DFT results

Crystal  Symmetry  Case  Functional  Remark  Energy of substitution [eV]
Nb2MoNi  P4/mmm  Ta substituting for Nb, 1 in 16  SCAN+rVV10  doubtful: it includes the strain energy of another functional's geometry  -0.38
PbAgAsS3  P21/c, no. 14  I dopant on a S site (3-fold site), on 1 of 12 sublattice sites  r2SCAN+rVV10  -  0.63
strontium tungstate  C2/c, no. 15  Ca dopant on a Sr site, on 1 of 4 sublattice sites  DFT (PBEsol)  -  0.19
Si3C2Sn  P3m1, no. 156  P dopant on a C site (site 2 of 4), on 1 of 12 sublattice sites  hybrid DFT (HSE06)  doubtful: it includes the strain energy of another functional's geometry  -1.16
Sr3SiO5  P4/ncc  Ir substituting for Sr (6-fold site), 1 in 12  MS-PBEl  doubtful: it includes the strain energy of another functional's geometry  8.19
WRuO5  Amm2, no. 38  Se dopant on an O site (next to 2 Ru and 1 W), on 1 of 20 sublattice sites  r2SCAN+rVV10  doubtful: the cells may differ in a second way, such as a distortion that only some of them made, so their differences needn't come from the stated change  3.61
ZnCu2AsS4  I-42m, no. 121  P dopant on a S site, on 1 of 16 sublattice sites  DFT (r2SCAN)  -  0.66
kesterite-type copper zinc germanium sulfide  -  Ga dopant on a Zn site, on 1 of 4 sublattice sites  DFT (r2SCAN)  -  1.34
double perovskite strontium aluminum niobate  -  As dopant on a Nb site, on 1 of 4 sublattice sites  DFT (r2SCAN)  -  6.09
PdTe4  Pmna, no. 53  P dopant on a Te site (4-fold site), on 1 of 32 sublattice sites  rMS-RPBEl  doubtful: it includes the strain energy of another functional's geometry  0.62
černýite (copper cadmium tin sulfide)  -  Nb dopant on a Cd site, on 1 of 4 sublattice sites  DFT (r2SCAN)  -  0.62
BiSn4La3  I4/mcm, no. 140  Sb dopant on a Bi site, on 1 of 4 sublattice sites  r2SCAN+SOC  doubtful: it includes the strain energy of another functional's geometry  -0.58
ScTlTe2  R-3m  Br substituting for Te, 1 in 14  DFT (r2SCAN)  -  -0.14
Sc2BaTe4  Cmcm, no. 63  Zr dopant on a Sc site, on 1 of 8 sublattice sites  DFT (PBEsol)  doubtful: it relaxed to a cell whose proportions differ from the given one's by over 8%  0.96
AgCuAl3  P-3m1  Pd substituting for Ag, 1 in 8  BEEF-vdW  doubtful: it includes the strain energy of another functional's geometry  -2.24
Cd3Mg2STe4  Cm, no. 8  Au dopant on a Mg site, on 1 of 6 sublattice sites  hybrid DFT (HSE06)  doubtful: it includes the strain energy of another functional's geometry  3.18